When the hafnium zirconium sulfide Hf$_3$ZrS$_8$ in R$\bar{3}$m (+3.6% [1$\bar{1}$00] uniaxial strain, lateral dimensions fixed) is calculated with HSE06+D3, the mean NN distance is 2.540 Å, the minimum first-shell coordination distance d$_{min}$ of S is 2.537 Å and the longest S–X distance (X = first-shell neighbor) is 2.590 Å.

When the Ti-Co-Ru-Al compound Ti$_3$Co$_3$RuAl in C222$_1$ (+2.25% shear, axes [100] and [010]) is calculated with DFT (PBEsol), the mean NN distance is 2.499 Å, the minimum first-shell coordination distance d$_{min}$ of Co is 2.465 Å and the longest Co–X distance (X = first-shell neighbor) is 3.005 Å.

When an ultrathin sheet of nickel oxide NiO is calculated with DFT (PBEsol), the mean NN distance is 1.887 Å, the thickness d from the bottommost to the topmost atom is 0.028 Å, the lattice constant a is 3.774 Å and the ⟨d$_{NN}$⟩ (Ni site, 4-fold coordination) is 1.887 Å.

We ran DFT (r2SCAN) on OS$_2$Sc$_2$ in P4/nmm (ε$_{biax}$ = +3.6% in the (001) plane, all other strains zero) and found that its mean NN distance is 2.329 Å, its minimum first-shell coordination distance d$_{min}$ of S is 2.359 Å and its longest S–X distance (X = first-shell neighbor) is 2.812 Å.

When the magnesium cadmium mercury telluride Mg$_2$Cd$_2$HgTe$_5$ in Cm (ε$_{biax}$ = +2% in the (001) plane, all other strains zero) is calculated with DFT (r2SCAN), the mean NN distance is 2.845 Å, the minimum first-shell coordination distance d$_{min}$ of Cd is 2.867 Å and the longest Cd–X distance (X = first-shell neighbor) is 2.881 Å.

When NpGa3 in P4/mmm (+2.25% uniaxial strain along [110], other dimensions held) is calculated with DFT (PBEsol) (remark: not the ground state), the mean NN distance is 2.957 Å, the minimum first-shell coordination distance d$_{min}$ of Np is 2.957 Å and the longest Np–X distance (X = first-shell neighbor) is 3.023 Å.

We ran hybrid DFT (HSE06) on the cadmium aluminum telluride CdAl$_2$Te$_4$ in P$\bar{4}$2m (lattice fixed to that of ZnAl$_2$Te$_4$) and found that its mean NN distance is 2.643 Å and its ⟨d$_{NN}$⟩ (Cd site, 4-fold coordination) is 2.769 Å.

When Ta4IrCu3 in Pmmm (+2.25% uniaxial strain along [010], other dimensions held) is calculated with DFT (r2SCAN), the mean NN distance is 2.750 Å, the minimum first-shell coordination distance d$_{min}$ of Ir is 2.767 Å and the longest Ir–X distance (X = first-shell neighbor) is 2.824 Å.

We ran HSE06+D3 on Hf$_2$S$_4$Se$_2$Ti in Cm (ε$_{biax}$ = +1% in the (001) plane, all other strains zero) and found that its mean NN distance is 2.502 Å, its minimum first-shell coordination distance d$_{min}$ of Ti is 2.437 Å and its longest Ti–X distance (X = first-shell neighbor) is 2.539 Å.

When the lanthanum silicide LaSi$_2$ in I4$_1$/amd (lattice fixed to that of YSi$_2$) is calculated with DFT (r2SCAN), the mean NN distance is 2.575 Å and the ⟨d$_{NN}$⟩ (La site, 12-fold coordination) is 3.087 Å.

We ran r²SCAN+D3(BJ) on the hafnium zirconium niobium sulfide Hf$_2$ZrNbS$_8$ in P3m1 (+1.6% [1$\bar{1}$00] uniaxial strain, lateral dimensions fixed) and found that its mean NN distance is 2.529 Å, its minimum first-shell coordination distance d$_{min}$ of Zr is 2.545 Å and its longest Zr–X distance (X = first-shell neighbor) is 2.556 Å.

We ran DFT (PBEsol) on Zr4PbSiN2 in P2/m (on the lattice of Ti4PbSiN2) and found that its mean NN distance is 2.270 Å and its ⟨d$_{NN}$⟩ (Zr site, 3-fold coordination) is 2.145 Å.

We ran r²SCAN+rVV10 on the palladium lead bromide PdPbBr$_6$ in R$\bar{3}$m (lattice fixed to that of PdPbCl$_6$) and found that its mean NN distance is 2.506 Å and its avg. 1NN shell distance (Br site) is 2.422 Å.

We ran DFT (r2SCAN) on the zirconium tungsten nitride ZrWN$_2$ in P$\bar{6}$ (ε$_{biax}$ = -3% in the (0001) plane, all other strains zero) and found that its mean NN distance is 2.065 Å, its minimum first-shell coordination distance d$_{min}$ of W is 1.972 Å and its longest W–X distance (X = first-shell neighbor) is 2.117 Å.

When Co3AgAl4 in P3m1 (on the lattice of Co3CuAl4) is calculated with r²SCAN+rVV10, the mean NN distance is 2.490 Å and the ⟨d$_{NN}$⟩ (Ag site, 12-fold coordination) is 2.697 Å.

When Al$_2$As$_5$Ga$_5$Sb$_2$ in R3m (+4.5% [0001] uniaxial strain, lateral dimensions fixed) is calculated with DFT (r2SCAN), the mean NN distance is 2.534 Å, the minimum first-shell coordination distance d$_{min}$ of Sb is 2.603 Å and the longest Sb–X distance (X = first-shell neighbor) is 2.745 Å.